DFT results

DFT (r2SCAN) run on Al1 C1 La1 Y2 (No. 123) finished: density of states within about 0.4 eV of the Fermi level = 0.458 states/eV per atom, shear modulus (Hill average) = 54.48 GPa, Young's modulus (Hill average) = 130.3 GPa, highest zone-centre vibration of the computed cell = 462.7 cm⁻¹, Poisson's ratio (Hill average) = 0.196, longitudinal speed of sound in a polycrystal = 5.536 km/s
HSE12 run on scandium monogermanide (ScGe) (No. 11) finished: density of states within about 0.4 eV of the Fermi level = 0.354 states/eV per atom